{"formula": "Nb2CoP", "sg": "P21/m", "xc": "r2SCAN meta-GGA", "net magnetic moment μ [μB per atom]": 0.16}
{"formula": "Cu2K2Cl7", "sg": "#2", "xc": "r2SCAN+rVV10", "net magnetic moment μ [μB per atom]": 0.00}
{"formula": "OsRbO4", "sg": "#88", "xc": "r2SCAN meta-GGA", "net magnetic moment μ [μB per atom]": 0.00}
{"formula": "BaMg30NiO32", "sg": "P4/mmm", "xc": "r2SCAN+U", "net magnetic moment μ [μB per atom]": 0.00}
{"formula": "MnSb2H4F16", "sg": "P-1", "xc": "r2SCAN+U+rVV10", "net magnetic moment μ [μB per atom]": 0.22}
{"formula": "Pt6WMg", "sg": "#123", "xc": "r2SCAN meta-GGA", "net magnetic moment μ [μB per atom]": 0.00}
{"formula": "IrSrO3", "sg": "#63", "xc": "r2SCAN meta-GGA", "net magnetic moment μ [μB per atom]": 0.00}
{"formula": "NbTi2Ba3O9", "sg": "#164", "xc": "r2SCAN+U", "net magnetic moment μ [μB per atom]": 0.00}
{"formula": "Li2Ti2Ir2GaSi", "sg": "P-4m2", "xc": "r2SCAN meta-GGA", "net magnetic moment μ [μB per atom]": 0.04}
{"formula": "AlFeMn", "sg": "#129", "xc": "r2SCAN meta-GGA", "net magnetic moment μ [μB per atom]": 0.00}
{"formula": "Mn2Y5Te2", "sg": "#63", "xc": "r2SCAN+rVV10", "net magnetic moment μ [μB per atom]": 0.00}
{"formula": "Rh5CrSc6", "sg": "#71", "xc": "r2SCAN meta-GGA", "net magnetic moment μ [μB per atom]": 0.00}